Simulation summary

CrFe4Co (space group No. 216) | PET-OMat-S (machine-learned potential) (remark: without LO-TO splitting) | highest-frequency Γ mode without LO–TO splitting: 415 cm^-1
CrCu3Te4 (space group No. 215) | MACE-MPA-0 (machine-learned potential) | volume per atom: 26.9 Å³ per atom